- V7Ge in Pm-3, Sn substituting for Ge, 1 in 4: MS-PBEl mean density of states in a window of roughly ±0.4 eV centred on E_F 1.043 states/eV per atom
- NiCo5 in P-62m, (10-10) facet, 14.8 Å thick film: HSE06 (remark: doubtful: the run may have ended in a false, metastable or unconverged electronic or spin state) electron work function 4.2 eV
- caesium trifluoromethoxide (CsCOF3) in P2_1/c: HLE17 computed maximum gap around the Fermi energy 7.791 eV, computed HOMO-LUMO energy gap ΔE_HL 7.791 eV
- Zn2AgLa in Fm-3m, (110) facet, 4.8 Å thick film: HSE06 (remark: doubtful: it includes the strain energy of another functional's geometry) surface formation energy 0.8 J/m²
- CuIr5MoW5 in Pm, Re_W (site 5 of 5), substitution level 1/10: MS0 (remark: doubtful: it includes the strain energy of another functional's geometry) substitutional energy -0.1 eV
- Y8As3Te4Se in R-3m: r2SCAN-L mean density of states in a window of roughly ±0.4 eV centred on E_F 0.404 states/eV per atom
- ThPt2 in I4/mmm, (100) surface, 6.2 Å film: r2SCAN (remark: doubtful) mean density of states in a window of roughly ±0.2 eV centred on E_F 0.384 states/eV per atom
- ordered PbSe0.5Te0.5 in P4/nmm, (100) facet, 8.9 Å thick film: PBEsol surface formation energy 0.3 J/m²
- InLiK2As2 in Cmce, (110) facet, 4.9 Å thick film: PBEsol+D3(BJ) computed min. direct gap 0.835 eV
- Hf6Zr2C4N in C2/m: r2SCAN volume 15 Å³ per atom
- BeNa2GeSe4 in I-4, Se_Na^{0} (site 2 of 2), 32 atoms/cell: PBEsol (remark: doubtful: the moment doesn't fit the electron count, so bands are partly filled on this k-mesh) net spin magnetic moment per cell 0.778 μB, largest local spin magnetic moment μ_spin 0.241 μB
- Ga4TeSe2S in Pm: rev-vdW-DF2 formation energy from the elements -0.5 eV/atom
- PtMnBaO6 in P312: LDA+U net magnetic moment μ 0.1 μ_B/atom
- ZnMn3O7 in R-3, neutral O vacancy (next to 3 Mn), 44-atom cell: DD-PBE0 (remark: not the ground state) computed HOMO-LUMO energy gap ΔE_HL 1.466 eV, net spin magnetic moment per cell 38 μB, largest local spin magnetic moment μ_spin 3.255 μB
- Ni2Ge in P63/mmc, Sc substituting for Ge, 1 in 12: PBEsol mean density of states in a window of roughly ±0.4 eV centred on E_F 0.570 states/eV per atom
- SnAg2Mg in P4/mmm, Pb_Sn, substitution level 1/8: HSE12s mean density of states in a window of roughly ±0.4 eV centred on E_F 0.263 states/eV per atom
- Zn3YP3 in P6_3/mmc: r2SCAN (remark: doubtful: the cells may differ in a second way, such as a distortion that only some of them made, so their differences needn't come from the stated change) computed maximum gap around the Fermi energy 0.465 eV
- HfSbS4 in C2/m, two-dimensional (2D) nanosheet, layer count 2: r2SCAN+rVV10 (remark: doubtful) electron work function 6.0 eV
- Fe4PtPd2Ni3 in P4mm: MS-B86bl mean density of states in a window of roughly ±0.4 eV centred on E_F 0.835 states/eV per atom, spin polarization around the Fermi energy -50.28 %, largest local spin magnetic moment μ_spin 3.016 μB
- manganese disulfide (MnS2), two-dimensional (2D) nanosheet: HSEsol computed maximum gap around the Fermi energy 0.773 eV, computed HOMO-LUMO energy gap ΔE_HL 0.773 eV, largest local spin magnetic moment μ_spin 3.346 μB
- InK2CsBr4 in I4/mmm: HSE06 formation energy from the elements -1.6 eV/atom
- ordered PtSe0.75S0.25 in Pm-3m: GFN1-xTB (tight binding) mean density of states in a window of roughly ±0.4 eV centred on E_F 0.632 states/eV per atom, highest Gamma-point phonon wavenumber of the calculated cell 232.9 cm^-1
- Rh5CoZr2Ti4 in I4/mmm: PBEsol net magnetic moment μ 0.0 μ_B/atom
- La4Si3 in I-43d: PBEsol bulk elastic modulus 54 GPa